DFT results

Within GGA-PBEsol, BiSrAsO6 (P312, trigonal) ((0001)-plane biaxial strain: -1.2%) is found to have a theoretical smallest direct gap of 2.023 eV.
Within LDA, SnFBr (C2/m, monoclinic) is found to have a theoretical smallest direct gap of 1.967 eV.
ZnSnF6 (R-3) (-1.5% biaxial strain in the (0001) plane) was studied in DD-RSH-CAM, where its theoretical smallest direct gap equals 10.72 eV.
Within QSGW, Zn2CdSe3 (P3m1, trigonal) (at a pressure of 3 GPa) is found to have a theoretical smallest direct gap of 2.594 eV.
27R-SiC (R3m) was studied in TASK, where its theoretical smallest direct gap equals 3.980 eV. As measured, SiC (cubic, F-43m) has a smallest direct gap of 6.0 eV (300 K).
La2SrS2F4 (I4/mmm, tetragonal) (+1% (001) biaxial strain, out-of-plane dimension fixed) was studied in HISS+SOC, where its theoretical smallest direct gap equals 3.124 eV, its strain-induced change in total energy equals 2.411 meV/atom and its avg. in-plane stress (+ = tension) equals 2.098 GPa.
Within r²SCAN+rVV10, Cu2CdTiS2Se2 (Fmm2) is found to have a theoretical smallest direct gap of 0.912 eV.
Within TPSS, lithium nitride (Pm-3m, cubic) (+2% strain applied along the [001] axis) is found to have a theoretical smallest direct gap of 1.526 eV.
Within HSE, ordered Ge0.25Si0.75 (P-4m2, tetragonal) (at a pressure of 1 GPa) is found to have a theoretical smallest direct gap of 1.234 eV.
Within HSE, SnPb2CaTe4 (P2/m, monoclinic) (+2.4% strain along [001], no Poisson relaxation) is found to have a theoretical smallest direct gap of 0.967 eV, a strain-induced change in total energy of 4.246 meV/atom and a stress along the uniaxial loading direction (positive for tension) of 1.644 GPa.
Within rVV10, PbBr3 (C2/m) (+2.25% shear strain between [100] and [010]) is found to have a theoretical smallest direct gap of 1.702 eV.
Sn2ZrS4Se2 (Cm, monoclinic) ((010)-plane biaxial strain: -0.75%) was studied in HSE06+D3(BJ), where its theoretical smallest direct gap equals 1.565 eV, its strain-induced change in total energy equals 0.712 meV/atom and its avg. in-plane stress (+ = tension) equals -0.681 GPa.
Within LDA, rhombohedral barium titanate is found to have a theoretical smallest direct gap of 2.600 eV. Experimentally, BaTiO3 (tetragonal, P4mm) has a smallest direct gap of 3.13 eV (single crystal, 298 K, from k^2 extrapolation, optical absorption edge).
Within r²SCAN0, ZnSn3O4 (Amm2, orthorhombic) ((001)-plane biaxial strain: -3%) is found to have a theoretical smallest direct gap of 3.538 eV.
Within HISS, Al2InN3 (P3m1, trigonal) ((10-10)-plane biaxial strain: +0.75%) is found to have a theoretical smallest direct gap of 2.773 eV.
Within B3LYP+SOC, SrHOI (P6_3mc, hexagonal) is found to have a theoretical smallest direct gap of 4.637 eV.